Calculated properties

At the HSE level, ScTi3Bi2P2 (P-3m1) (P3m1 order with 2% unlike pairs) (remark: doubtful: it includes the strain energy of another functional's geometry) shows a relative energy vs. the P3m1 ordering with 24% heteroatomic pairs of -12.67 meV/atom.